First-principles data

Task: estimate the MACE-MPA-0 (machine-learned potential) result for Ca2Ta2Ni11Pd [I4/mmm].
Answer: K_0 131 GPa

Task: estimate the MACE-MPA-0+D3(BJ) (machine-learned potential) result for zircon (ZrSiO4).
Answer: K_0 209 GPa
As measured, it has a bulk modulus of 223.9 GPa (zircon, 298 K, adiabatic).

Task: estimate the DFT (PBEsol) result for Ba3P2O2Se6 [P-3m1].
Answer: K_0 32 GPa

Task: estimate the MACE-MPA-0 (machine-learned potential) result for Mn4Co3Ni [Fmm2].
Answer: K_0 87 GPa